{"formula": "aqueous [Sn(NH2OH)(H2O)4]²⁺", "case": "roughly square pyramidal, singlet, ligand bound by 1 O on N, protonated at amine N; ligand, in any protonation state: hydroxylamine", "xc": "ωB97M-V/SMD//B3LYP-D4 with no outer waters", "intrinsic atomic orbital (IAO) charge of the Sn atom [e]": 1.20, "sum of IAO partial charges over the atoms of the NH₂OH ligand [e]": 0.26, "average IAO charge per water ligand [e]": 0.14, "highest IAO charge on any H atom [e]": 0.435}